DFT results

1. LuRhO3 perovskite, interstitial He atom (He_i): r2SCAN change of the cell's net moment with one He atom added 0.00 μB
2. SrOsSi2 (Cmcm, No. 63), interstitial He atom (He_i): r2SCAN change of the cell's net moment with one He atom added 0.00 μB
3. NbO (niobium monoxide) (Pm-3m, No. 221), interstitial He atom (He_i): r2SCAN change of the cell's net moment with one He atom added 0.00 μB
4. Sc2Hf5Ti2N10 (C2/m, No. 12), interstitial He atom (He_i): r2SCAN change of the cell's net moment with one He atom added 0.00 μB
5. Na2Ta6C7 (R-3m, No. 166), interstitial He atom (He_i): r2SCAN change of the cell's net moment with one He atom added 0.00 μB
6. orthorhombic NaTaO3 (Pnma), interstitial He: r2SCAN change of the cell's net moment with one He atom added 0.00 μB
7. RbZr2Ir3Pd2Al2As2 (P-3m1, No. 164), interstitial He atom (He_i): r2SCAN change of the cell's net moment with one He atom added 0.00 μB
8. Hf2Ta4Os2Rh5Sb5Te2 (C2), interstitial He: r2SCAN change of the cell's net moment with one He atom added 0.00 μB